Computed values

Calculations on the (100) surface of VO (P4/nmm) (12.6 Å film) with r²SCAN yield a D(E) averaged from about 0.2 eV below to about 0.2 eV above E<sub>F</sub> of 0.427 states/eV per atom.
With HSE12s, we obtain for rhombohedral NiHfSi(10-11) (R-3m, rhombohedral) (10.5 Å thick film) a calculated VBM–CBM gap of 0.00 eV.